Computed values

PBE0-D3(BJ)//ωB97X-D3(BJ) run on gas-phase DEA channel Rh(SiH3)(CO)3 + e⁻ → Rh(CO)3 + SiH3⁻ (remark: not checked against measurements) finished: thermochemical threshold energy at 0 K = 1.47 eV
ωB97X-D3(BJ) run on gaseous MgCp(NCO)⁺, doublet, cation of: (cyclopentadienyl)(isocyanato)magnesium finished: Hirshfeld charge on the Mg atom = 0.76 e, Hirshfeld charge on the cyclopentadienyl ligand = 0.62 e, Hirshfeld charge on the isocyanato ligand = -0.38 e, Hirshfeld spin population on the Mg atom = 0.06, Hirshfeld spin population on the cyclopentadienyl ligand = 0.93, Hirshfeld spin population on the isocyanato ligand = 0.01
RPBE run on Rh2 Si1 (#62) (remark: not checked against measurements) finished: product ρλ of resistivity and mean free path (constant mean free path, along a) = 15.5 ×10⁻¹⁶ Ω m², product ρλ of resistivity and mean free path (constant mean free path, along b) = 16.4 ×10⁻¹⁶ Ω m², product ρλ of resistivity and mean free path (constant mean free path, along c) = 11.3 ×10⁻¹⁶ Ω m², product ρλ of resistivity and mean free path (constant mean free path, averaged over directions) = 14.0 ×10⁻¹⁶ Ω m²
optB88-vdW//rev-vdW-DF2 run on CHCHCHCHCH(ads) → CHCHCCHCH(ads) + H(ads) on the Mo(110) surface (remark: the same calculation in rev-vdW-DF2 missed its lab check) finished: activation barrier from the adsorbed reactant = 0.48 eV
r2SCAN+rVV10 run on Y+Mo co-substituted ZrO2 with the tetragonal P42/nmc structure (cation-site fractions: 12.5% Y, 6.25% Mo), zero stress, one Zr26Y4Mo2O64 special quasirandom structure (SQS) (remark: the tetragonal cell is distorted, and is tetragonal only on average) finished: mean Born effective charge of Y = 4.02 e, mean Born effective charge of Zr = 5.47 e, mean Born effective charge of Mo = 5.96 e, mean Born effective charge of O = -2.66 e
r2SCAN + Kubo-Greenwood on PBEsol geometries run on Pd2 Si1 (#189), random distribution of Pd on the Si sublattice, 37% of Si sites, equivalent to 12.2 per 100 total lattice sites, no thermal vibrations, isotropic average (remark: not checked against measurements; part may come from the host's own distortion; the lattice partly rebuilt itself on relaxing; a cell changed shape, which a film might not allow) finished: residual resistivity = 78.9 μΩ cm, residual resistivity per defect concentration = 6.5 μΩ cm per % of sites
r2SCAN-D4//ωB97X-D3(BJ) run on electron-impact cracking of CCl2Br gas to CCl2⁺ + Br + 2e⁻ (remark: not checked against measurements) finished: thermochemical threshold energy at 0 K = 11.35 eV
DFT-HSE06 run on β-Si3N4, B on the Si site (B_Si), global-minimum configuration found for each charge state (remark: the supercell may bias an open shell's anisotropy; not checked against measurements) finished: transition level above the valence band top at a hydrostatic volume change of -1.5% (0/-1) = 0.784 eV, transition level above the valence band top at a hydrostatic volume change of +1.5% (0/-1) = 0.814 eV, transition level above the valence band top at -2% biaxial strain in the (001) plane (0/-1) = 0.641 eV, transition level above the valence band top at -1% strain under uniaxial stress along [100] in the most favourable orientation (0/-1) = 0.773 eV, transition level above the valence band top at +1% strain under uniaxial stress along [100] in the most favourable orientation (0/-1) = 0.830 eV
rev-vdW-DF2//r2SCAN+rVV10 run on initially bare rutile TiO2(110), after replacing 3.5 O per nm² by 2 Cl each, reaction O(surface) + 2 HCl(g) → 2 Cl(surface) + H2O(g), 1.15 nm² cell (remark: not checked against measurements; sensitive to the slab's thickness) finished: mean reaction energy (from zero up to this coverage) = -0.82 eV, mean reaction energy (from 2.6 per nm² up to this coverage) = -0.44 eV
r2SCAN+rVV10 on rev-vdW-DF2 geometries run on clean α-Al2O3(0001) surface, ordered monolayer of the phosphonic acid C18H39O3P (R-PO(OH)2 → RPO3H* + H*, R = octadecyl, H* on a surface anion), grafting density 2.56 molecules/nm², 1 per simulation cell (remark: not checked against measurements; protons moved, so the layer isn't quite the equation's product; includes a rearrangement of the surface) finished: reaction energy per molecule (from the uncoated surface and the gas, negative if favourable) = -5.91 eV
DFT-HSE06 run on sinoite (Si2N2O), O-F pair (O_N–F_O), global-minimum configuration found for each charge state (remark: the pair may not be bound; its two charges lie on unlike sites or axes; not checked against measurements) finished: transition level above valence band (+2/0) = 2.58 eV, pressure coefficient of the transition level's height above the valence band (+2/0) = 6 meV/GPa, pressure coefficient of the transition level's depth below the conduction band (+2/0) = 52 meV/GPa
r2SCAN+rVV10 run on tetragonal (P42/nmc) Hf0.5Zr0.5O2 with Ce on 12.5% of the cation sites, clamped to the polar phase's (111) plane at +2% biaxial strain, in its own lowest orientation, one quasi-random Hf14Zr14Ce4O64 cell (remark: the tetragonal cell is distorted, and is tetragonal only on average) finished: mean Born effective charge of Ce = 5.44 e, mean Born effective charge of Hf = 5.29 e, mean Born effective charge of Zr = 5.42 e, mean Born effective charge of O = -2.68 e
r2SCAN-D4//ωB97X-D3(BJ) run on reaction AsHF(g) + e⁻ → AsH⁻(g) + F(g) (remark: not checked against measurements) finished: thermochemical threshold energy at 0 K = 3.18 eV
a collision-limit estimate on ωB97M-V//PBE0-D3(BJ) run on gas-phase reaction TaCl4(OSiH3) → TaCl4 + OSiH3 (remark: not checked against measurements) finished: log10 of an upper bound on the high-pressure rate constant in s⁻¹ (200 °C) = -29.5, log10 of an upper bound on the high-pressure rate constant in s⁻¹ (300 °C) = -21.1, log10 of an upper bound on the high-pressure rate constant in s⁻¹ (400 °C) = -15.1
HISS run on O vacancy near the interface of SiO2-on-Si(001) (structure model 2), in a-SiO2 0.2 Å from interface 1, at a site bound to 2 Si, Fermi energy at the Si valence-band edge, against the isolated O2 molecule (remark: one site in one model; not converged with the cell's size; not checked against measurements) finished: formation energy (charge +2) = 7.62 eV
PBEsol on HSE06 geometries run on lanthanum-doped HfO2/SiO2 on (001) silicon, model's 2 O atoms bonded to two Si and one La in the amorphous SiO2 on the channel's lower face in a stack (remark: atoms' shifts narrowly missed their lab check; one small model of the interface; includes this model's interface dipole) finished: mean initial-state O 1s binding-energy shift (relative to the mean line inside the amorphous SiO2 on the channel's upper face) = 0.08 eV, lowest initial-state O 1s binding-energy shift (relative to the mean line inside the amorphous SiO2 on the channel's upper face) = -0.24 eV, highest initial-state O 1s binding-energy shift (relative to the mean line inside the amorphous SiO2 on the channel's upper face) = 0.40 eV
LAK on r2SCAN geometries run on amorphous phase of In-Ga-Zn-O with 4:2:3 cation stoichiometry, In atom (with a share of the trapped electrons; neighbours O at 2.07, 2.09, 2.13 and 2.61 Å; nearest metal In at 2.75 Å; 3.02 Å from the defect) at interstitial H (charge -1; as a hydroxyl; nearest metals In at 2.6 Å, In at 2.7 Å, In at 3.0 Å, Zn at 3.0 Å and In at 3.2 Å) (remark: such values missed their lab check, which had only other elements; a learned potential made the glass; metals trap two of the electrons, and in HSE06 such forms are almost never as stable as charge +1; the sign means little, as η is near 1) finished: quadrupole coupling C_Q of ¹¹⁵In = -198 MHz, field-gradient asymmetry η = 0.87
scalar-relativistic PBE0 run on isolated neutral Ba–Hg atom pair, zero of energy at infinitely separated atoms, lowest electronic state obtained (remark: not checked against measurements) finished: interaction energy (0.9 Å apart) = 582.7 eV, interaction energy (1 Å apart) = 367.5 eV, interaction energy (1.1 Å apart) = 235.0 eV, interaction energy (1.2 Å apart) = 153.2 eV, interaction energy (1.3 Å apart) = 101.8 eV, interaction energy (1.4 Å apart) = 68.74 eV
scalar-relativistic MP2 run on isolated neutral Cl–Zn atom pair, zero of energy at infinitely separated atoms, lowest electronic state obtained (remark: not checked against measurements) finished: interaction energy (0.5 Å apart) = 991.0 eV, interaction energy (0.6 Å apart) = 542.7 eV, interaction energy (0.7 Å apart) = 301.0 eV, interaction energy (0.8 Å apart) = 176.6 eV, interaction energy (0.9 Å apart) = 109.3 eV, interaction energy (1 Å apart) = 69.90 eV
rev-vdW-DF2 run on CH3C(C)CHC adsorbed on Ru(0001) already carrying 11.8 O adatoms per square nanometre, surface cell area 1.02 nm² (remark: this method missed its lab check on clean surfaces) finished: formation energy (against CH4(g) and H2(g)) = 5.70 eV, change in adsorption energy from the clean surface (positive if weaker) = 1.93 eV
RPBE//rev-vdW-DF2 run on SiH2SiH2(ads) on (Co,Si)-terminated CoSi(100) (Si precoverage = 12.8 atoms/nm²), surface cell area 1.17 nm² (remark: the same calculation in rev-vdW-DF2 missed its lab check on clean surfaces; the surface itself rearranges) finished: formation energy (against SiH4(g) and H2(g)) = -0.25 eV, change in adsorption energy from the clean surface (positive if weaker) = 1.02 eV
DFT-PBEsol run on RP-structured Ba2SnO4, I4/mmm, stress-free (remark: not checked against measurements) finished: lowest zone-center optical phonon (28-atom cell, no LO-TO splitting) = 49 cm-1, highest zone-center optical phonon (28-atom cell, no LO-TO splitting) = 697 cm-1
ωB97M(2)//PBE0-D3(BJ) run on gas-phase reaction AlBrCl2 → AlCl2 + Br (remark: not checked against measurements) finished: reaction enthalpy at 298 K = 412.4 kJ/mol
DD-RSH-CAM run on alpha-GeSe (#62), Al on the Ge site (Al_Ge) (remark: a charge may not be stable; this method missed its lab check) finished: transition level above valence band (+1/0) = 0.57 eV, transition level below conduction band (+1/0) = 0.72 eV, transition level above valence band (0/-1) = 0.68 eV, transition level below conduction band (0/-1) = 0.61 eV
DFT-r2SCAN run on additional O atom in a-Ta50N32O18, individual cell, minimum-energy site, local environment: Ta at 1.95, 2.05, 2.19, 2.44 Å (remark: a learned potential made the glass) finished: Bader charge of O = -1.27 e, rough partial volume of O = 5.6 Å³, largest displacement of a host atom (one of Ta) = 0.54 Å
CCSD(T)//ωB97X-D3(BJ) run on dissociation of gaseous TeH(SiH3) into TeH and SiH3 (remark: not checked against measurements) finished: bond dissociation energy at 0 K = 2.59 eV
rev-vdW-DF2 run on Ta(CH3)(NH)Cl2* on the N-terminated ε-TaN(10-11) surface (remark: some starts fell apart, so it may be short-lived) finished: longest Ta-Cl bond length within the adsorbate = 2.50 Å, Ta-N bond length within the adsorbate = 2.06 Å, N-H bond length within the adsorbate = 1.03 Å
DFT-HSE06 run on ordered Sc0.125Al0.875N (#8), interstitial H atom (H_i), ordered structure, atoms exchanged with the bulk elements (remark: a lower state may be missing; not checked against measurements) finished: formation energy with Fermi level in mid gap = 0.83 eV, most stable charge with Fermi level in mid gap = 1 e, formation energy with Fermi level at valence band top (charge +1) = -1.86 eV, formation energy with Fermi level at valence band top (charge -1) = 4.79 eV
B2GP-PLYP-D3(BJ)//ωB97X-D3(BJ) run on gas-phase dissociation NbEtCl4 → NbEtCl3 + Cl (remark: not checked against measurements) finished: bond dissociation energy at 0 K = 3.29 eV
HISS run on Si dangling bond (back-bonded to two Ge and one Si) near the HfO2/SiO2/Si0.75Ge0.25(001) interface with Si0.75Ge0.25 strained to Si, 0.6 Å into the Si0.75Ge0.25 from interface 4, the lower (001) face of Si0.75Ge0.25 against SiO2, Fermi level at the VBM of Si0.75Ge0.25, against H2 molecules (remark: one site in one model; not checked against measurements) finished: formation energy from the H-passivated site (charge +1) = 1.38 eV, formation energy from the H-passivated site (charge 0) = 1.14 eV, formation energy from the H-passivated site (charge -1) = 1.94 eV
CCSD(T)//ωB97X-D3(BJ) run on gaseous BMeCl2, name: dichloro(methyl)borane finished: vertical ionization energy = 11.62 eV, adiabatic ionization energy = 10.98 eV
HSE06 (relaxed in HSE06) run on Cl_O defect in a-In-Zn-O (In/Zn = 1/3), O site with initial bond lengths O–In 2.08, 2.11, 2.35 Å and O–Zn 2.15 Å, Fermi level at the CBM, chemical potentials from ½Cl2 and ½O2 (remark: a learned potential made the glass; not checked against measurements; one site in one model) finished: formation energy (charge +1) = 1.47 eV